Computed values

DD-r2SCAN gives S on C's site next to interstitial F in 4H-SiC [P63mc] (in its lowest form at each charge) (remark: not checked against measurements) a relaxation volume ΔV_rel of the -1 charge state, Fermi energy at the valence band edge of 18.5 Å³, a defect relaxation volume in charge state -1 at E_F = E_CBM of 18.0 Å³, a strain derivative of the defect formation energy, dE_f/dε, for biaxial tension in the (001) plane, q = -1, E_F at the VBM of -460 meV/%, a strain derivative of the defect formation energy for uniaxial stress along [100] (tensile strain positive), charge state -1, E_F at the VBM, minimum over defect orientations of -193 meV/% and a strain coefficient of the formation energy (tension positive) for uniaxial loading along [100] with free lateral relaxation, most positive over orientations, charge -1, Fermi level at E_V of -166 meV/%.
HSE06 predicts that Zn on Al's site next to interstitial H in alpha-Al2O3 [R-3c] (in its lowest form at each charge) (remark: not checked against measurements) has a relaxation volume ΔV_rel of the +1 charge state, Fermi energy at the valence band edge of 8.8 Å³ and a defect relaxation volume in charge state +1 at E_F = E_CBM of 17.0 Å³.
DD-r2SCAN gives a substitutional P impurity at the N site next to a substitutional Ca impurity at the Ga site in hexagonal gallium(III) nitride (lowest-energy structure taken separately for each charge) (remark: not checked against measurements) a relaxation volume ΔV_rel of the +1 charge state, Fermi energy at the valence band edge of 23.8 Å³, a defect relaxation volume in charge state +1 at E_F = E_CBM of 29.8 Å³, a strain derivative of the defect formation energy, dE_f/dε, for biaxial tension in the (001) plane, q = +1, E_F at the VBM of -452 meV/%, a strain derivative of the defect formation energy for uniaxial stress along [100] (tensile strain positive), charge state +1, E_F at the VBM, minimum over defect orientations of -244 meV/% and a strain coefficient of the formation energy (tension positive) for uniaxial loading along [100] with free lateral relaxation, most positive over orientations, charge +1, Fermi level at E_V of -29 meV/%.
r²SCAN gives a substitutional Y impurity at the Hf site next to a substitutional C impurity at the O site in baddeleyite-type hafnia (lowest-energy structure taken separately for each charge) (remark: not checked against measurements) a relaxation volume ΔV_rel of the +3 charge state, Fermi energy at the valence band edge of 6.7 Å³, a defect relaxation volume in charge state +3 at E_F = E_CBM of 9.3 Å³, a strain derivative of the defect formation energy, dE_f/dε, for biaxial tension in the (001) plane, q = +3, E_F at the VBM of -225 meV/% and a strain derivative of the defect formation energy under uniaxial tension along [100], charge state +3, Fermi level at the VBM of 0 meV/%.
DD-r2SCAN predicts that a substitutional Cl impurity at the O site next to a substitutional Ca impurity at the Zr site in monoclinic zirconium dioxide [#14] (lowest-energy structure taken separately for each charge) (remark: not checked against measurements) has a relaxation volume ΔV_rel of the -2 charge state, Fermi energy at the valence band edge of 13.6 Å³ and a defect relaxation volume in charge state -2 at E_F = E_CBM of 13.0 Å³.